First-principles data

H-terminated Si(001)-(2×1), reaction GaCH3(g) + H* → GaH(CH3)* (insertion in a surface bond) at a surface Si atom, periodic cell with a 2.36 nm² cross section | r2SCAN+rVV10 | TS bond length of the new Ga-Si bond 2.33 Å | TS bond length of the new Ga-H bond 1.85 Å | TS bond length of the scissile Si-H bond 1.78 Å